Formula & Symmetry & Functional & E$_{form}$ [eV/atom] \\
\hline
ZnMg$_{7}$O$_{8}$ & #65 & MACE-MPA-0 (machine-learned potential) & -2.66 \\